Simulation summary

| crystal | system | method | remark | result |
|---|---|---|---|---|
| (111) rs-MgO/rs-ZnO SL | sublayers of 1 and 1 cation planes, respectively, stress-free R-3m structure | r²SCAN+rVV10 | not checked against measurements | share of O in the valence band edge 0.79; share of Zn in the valence band edge 0.20; share of O in the conduction band edge 0.44; share of Zn in the conduction band edge 0.41; share of Mg in the conduction band edge 0.14 |
| (Y_Mg)_2(V_Mg)_1 in rock-salt MgO, 16-f.u. cell | lowest-energy config. found, stress σ = 0, s.g. C2 | r²SCAN+rVV10 | not checked against measurements | share of O in the valence band edge 0.95; share of O in the conduction band edge 0.44; share of Mg in the conduction band edge 0.40; share of Y in the conduction band edge 0.16 |
| perovskite CaTiO3 with 1 La for Ca and 1 Sc for Ti in 8 formula units | one quasi-random cell, stress-free, space group P1 | r²SCAN+rVV10 | not checked against measurements | share of O in the valence band edge 0.95; share of Ti in the conduction band edge 0.95 |
| B1 CaO with 1 substitutional Be on the Ca sublattice per 16-formula-unit supercell | relaxed to zero stress, R3m symmetry | r²SCAN+rVV10 | not checked against measurements | share of O in the valence band edge 0.97; share of Ca in the conduction band edge 0.94; share of O in the conduction band edge 0.05 |